Calculated properties

Eu4N2HBr [R-3m, rhombohedral]
functional: r2SCAN
ε2 at 3 eV excluding the intraband (Drude) term: 3.1
ε2 at 5 eV excluding the intraband (Drude) term: 4.5

Sn2In2Ir3 [C2/m, monoclinic]
functional: r2SCAN
ε2 at 0.5 eV excluding the intraband (Drude) term: 67
ε2 at 0.75 eV excluding the intraband (Drude) term: 51
ε2 at 1 eV excluding the intraband (Drude) term: 36
ε2 at 1.25 eV excluding the intraband (Drude) term: 27
ε2 at 1.5 eV excluding the intraband (Drude) term: 20
ε2 at 2 eV excluding the intraband (Drude) term: 14

InCaLi2 [Fm-3m, cubic]
functional: r2SCAN
ε2 at 0.5 eV excluding the intraband (Drude) term: 26
ε2 at 0.75 eV excluding the intraband (Drude) term: 9.6
ε2 at 1 eV excluding the intraband (Drude) term: 4.5
ε2 at 1.25 eV excluding the intraband (Drude) term: 5.0
ε2 at 1.5 eV excluding the intraband (Drude) term: 9.6
ε2 at 2 eV excluding the intraband (Drude) term: 15

AlMo2Sc [F-43m, cubic]
functional: r2SCAN
ε2 at 3 eV excluding the intraband (Drude) term: 22
ε2 at 5 eV excluding the intraband (Drude) term: 8.9